First-principles data

Formula; Space group; System; Functional; Remark; Result
SrZrPd2; P4/mmm; -; MACE-MPA-0 (machine-learned potential); without LO-TO splitting; maximum zone-center phonon frequency (no LO-TO splitting) 147 cm⁻¹
Nb2CSe2; R-3m; -; r2SCAN+rVV10; -; volume per atom 17.5 Å^3/atom
Zr2Ni4GaSb; P-3m1; -; r2SCAN meta-GGA; -; volume per atom 15.1 Å^3/atom
YCu4Ga8; C2/m; Au atom occupying a Cu lattice site, 1 out of 8; HSE03; -; near-Fermi-level density of states (DOS, window half-width ≈ 0.4 eV) 0.264 states/eV per atom
Nb4ZnSnC2; P-6m2; (11-20) facet, 4.8 Å thin film; r2SCAN meta-GGA; -; calculated E_gap 0.00 eV
RhZn2Ga; P63/mmc; neutral Rh-on-Ga antisite, 32-atom cell; HISS; -; near-Fermi-level density of states (DOS, window half-width ≈ 0.4 eV) 0.275 states/eV per atom
Li2CrCl4; C2/c; neutral O interstitial, supercell size: 28 atoms; DD-RSH-CAM; "not the ground state; doubtful"; calculated max. energy gap near E_F 4.772 eV
PtCu4Ni2; P-1; -; r2SCAN meta-GGA; -; "ρ_calc 11.44 g/cm³; average nearest-neighbor distance ⟨d_NN⟩ 2.498 Å; unit-cell parameter a 4.410 Å; b 4.422 Å; c 4.425 Å; mean separation ⟨d⟩ between nickel and its 12 closest neighbors 2.543 Å"
Fe3Ni8; C2/m; (001) facet, 8.6 Å thin film; HSE06 hybrid DFT; doubtful: it includes the strain energy of another functional's geometry; E_surf 2.24 J/m2
Zr3TiNi4In2Sb2; C2; -; HSE06 hybrid DFT; -; "ρ_calc 7.740 g/cm³; average nearest-neighbor distance ⟨d_NN⟩ 2.589 Å; unit-cell parameter a 8.540 Å; b 12.10 Å; c 6.039 Å; angle β between the conventional lattice vectors a and c 134.9 degrees"
Y3PdIn5; P31m; neutral In antisite on the Y site, 27-atom simulation cell, with respect to the elemental phases; HSE06 hybrid DFT; doubtful: it includes the strain energy of another functional's geometry; formation energy E_f 2.33 eV
MoReS2Se2; Pm; ultrathin sheet, 1 layer thick; DFT-LDA; -; WF 4.59 eV
CaIr2Sn2; P4/nmm; (110) facet, 8.7 Å thin film; SCAN+rVV10; doubtful: it includes the strain energy of another functional's geometry; E_surf 1.26 J/m2
In6Ga2As5Sb3; Cm; Sn atom occupying a Sb lattice site (site 2 of 3), 1 out of 6; DFT (PBEsol); -; calculated occupied-unoccupied gap 0.000 eV
MoRh2Co; Amm2; -; r2SCAN meta-GGA; -; "unit-cell parameter a 4.286 Å; b 5.371 Å; c 9.299 Å; ρ_calc 11.19 g/cm³; average nearest-neighbor distance ⟨d_NN⟩ 2.615 Å; mean separation ⟨d⟩ between cobalt and its 12 closest neighbors 2.658 Å"
CaCu4In8; C2/m; neutral Cu-site vacancy, 26-atom simulation cell, with respect to the elemental phases; DFT-LDA; doubtful: it includes the strain energy of another functional's geometry; formation energy E_f -0.11 eV
Mg5Rh6P; C2/m; Fe substituting for Rh (13-fold site), 1 in 12; HSE06 hybrid DFT; -; "near-Fermi-level density of states (DOS, window half-width ≈ 0.4 eV) 0.223 states/eV per atom; degree of spin polarisation around E_F -12.73 %; net spin magnetic moment per cell 3.475 μ_B; largest atomic spin magnetic moment 3.329 μ_B"
CrSnO2; P63/mmc; Al substituting for Cr, 1 in 8; HSE06 hybrid DFT; -; "near-Fermi-level density of states (DOS, window half-width ≈ 0.4 eV) 0.108 states/eV per atom; degree of spin polarisation around E_F 2.63 %; net spin magnetic moment per cell 20.63 μ_B; largest atomic spin magnetic moment 2.662 μ_B"
Pb2STe; C2/m; (001) facet, 7.2 Å thin film; HSE06 hybrid DFT; -; calculated minimum direct band gap 0.647 eV
CoNiGe; Pmc21; (100) facet, 9.4 Å thin film; DFT (PBEsol); -; "near-Fermi-level density of states (DOS, window half-width ≈ 0.2 eV) 0.913 states/eV per atom; degree of spin polarisation around E_F -28.64 %; largest atomic spin magnetic moment 1.285 μ_B"
Ta3WRu2; P4/mmm; (101) facet, 12.0 Å thin film; r2SCAN meta-GGA; -; "average nearest-neighbor distance ⟨d_NN⟩ 2.645 Å; film thickness measured between the outermost atomic centers 10.75 Å; shortest interatomic distance 2.496 Å"
W2SiN; P2; -; PET-MAD-S 1.6 (machine-learned potential); -; volume per atom 12.9 Å^3/atom
In8Al4P6Sb3As3; Cm; -; HSE06 hybrid DFT; -; calculated E_gap 0.70 eV
Sc4Cu4Al4In3Sn; Immm; -; MACE-MPA-0 (machine-learned potential); -; volume per atom 18.0 Å^3/atom